Formula; System; Theory; Remark; min. La-S bond length (La CN 6) [Å]; Largest La–S interatomic distance for La with 6 neighbours [Å]; min. Ag-S bond length (Ag CN 6) [Å]; Largest Ag–S interatomic distance for Ag with 6 neighbours [Å]
one-layer AgLaP₂S₆ sheet adopting the CuInP₂S₆ structure; relaxed from a polar start, dipole pointing down; r2SCAN+rVV10; "not checked against measurements; another form is lower than the polar one"; 2.91; 2.96; 2.58; 3.20